1. O6Sc3Zr (space group P21/m): DFT (r2SCAN) net magnetic moment μ 0.00 μ_B/atom
2. Mn2Na4O10RhSc3 (space group P3m1): hybrid DFT (HSE06) calculated E_g^dir 2.87 eV
3. Cs3BiTe3 (space group P213): r2SCAN+rVV10 D_calc 4.78 g/cc, energy above the lowest-energy combination of other phases -22 meV/atom, cohesive energy 2.76 eV atom⁻¹
4. Ca2O8Ru3 (space group C2/m): DFT (r2SCAN) compression modulus 136 GPa
5. TbZrVO6 (space group P2/c): DFT (r2SCAN) formation energy from the elements -3.41 eV atom⁻¹
6. Co2Fe6O20P3V (space group Pm): r2SCAN+U mean atomic volume 11.3 Å3/atom
7. N4NiTh4 (space group I4/mmm): r2SCAN, Reuss's bound at 300 K bulk modulus in the Reuss approximation at T = 300 K from the r2SCAN meta-GGA 167.4 GPa
8. CuMoN4Zr2 (space group Cm), spin-unpolarized: DFT (r2SCAN) mean atomic volume 12.4 Å3/atom
9. LaCu3Sb2 (space group P6/mmm): r2SCAN+rVV10 D_calc 7.86 g/cc, energy above the lowest-energy combination of other phases 371 meV/atom, cohesive energy 3.89 eV atom⁻¹, total density of states (TDOS) at E_F 0.49 per eV per atom
10. B4MnZr (space group Pbam): DFT (r2SCAN) D_calc 5.86 g/cc, energy above the lowest-energy combination of other phases -1 meV/atom, cohesive energy 6.32 eV atom⁻¹, total density of states (TDOS) at E_F 0.25 per eV per atom
11. AuBa5Sb3(10-11) surface (space group P63/mcm): DFT (r2SCAN) E_surf 0.54 J/m^2
12. Ru3Ta(2 2 1) surface (space group Pm-3m): DFT (r2SCAN) E_surf 2.78 J/m^2
13. Ni2VW (space group R-3m): DFT (r2SCAN) (remark: the magnetic order is undecided) net magnetic moment μ 0.00 μ_B/atom
14. N2OTa2 (space group Cmc21): r2SCAN+rVV10 formation energy from the elements -1.89 eV atom⁻¹
15. AuO2PSr3 (space group P3): DFT (r2SCAN) net magnetic moment μ 0.00 μ_B/atom
16. Fe3Li2Te6Y (space group P-31m): DFT (r2SCAN) D_calc 5.79 g/cc, energy above the lowest-energy combination of other phases 138 meV/atom, cohesive energy 3.50 eV atom⁻¹, total density of states (TDOS) at E_F 0.55 per eV per atom